Crystal	Space group	Case	Theory	Theoretical bandgap energy [eV]
ScTaC2	Pmmn	-3% uniaxial strain along [100], other dimensions held	PBEsol	0.0
CSe2	P42/mnm	at 2 GPa	r²SCAN0	3.3
ordered HfTe<sub>0.5</sub>Se<sub>0.5</sub>	No. 187	-	HSE06	0.0
B<sub>3</sub>CsS<sub>5</sub>	No. 1	-	r²SCAN50	6.2